Simulation summary

| Formula | Case | Method | Remark | Result |
|---|---|---|---|---|
| WO<sub>2</sub> on Si-terminated tetragonal WSi<sub>2</sub>(112) at an initial Si adatom coverage of 16.9 × 10¹⁴ cm⁻² | supercell area of 1.24 nm² | rev-vdW-DF2 | this method missed its lab check on clean surfaces; the surface itself rearranges; an adsorbed state may be short-lived; the layer has a lower arrangement that the search missed | adsorption energy (negative if bound) -4.96 eV |
| β-Si<sub>3</sub>N<sub>4</sub>(0001) with NH<sub>2</sub> at 6.0 × 10¹⁴ cm⁻² and NH at 6.0 × 10¹⁴ cm⁻² | reaction N-Ti(NH2)2(NMe2)* + NH3 → N-Ti(NH2)3* + HNMe2 (co-reactant's ligand exchange; following N-H* + Ti(NMe2)4 → N-Ti(NMe2)3* + HNMe2 and then N-Ti(NMe2)3* + NH3 → N-Ti(NH2)(NMe2)2* + HNMe2 and then N-Ti(NH2)(NMe2)2* + NH3 → N-Ti(NH2)2(NMe2)* + HNMe2; the grafted Ti is bonded to one NH of the surface), cell area 1.50 nm² | HSE06-D3(BJ)//r2SCAN+rVV10 with a ωB97M-V cluster correction | r2SCAN+rVV10 missed its lab check on barriers | activation barrier (from the adsorbed state) 1.08 eV; transition-state energy (relative to the separated reactants) 0.58 eV; reverse barrier (from the adsorbed products) 0.45 eV; overall barrier (largest rise from any state to a later one, desorption included) 1.08 eV |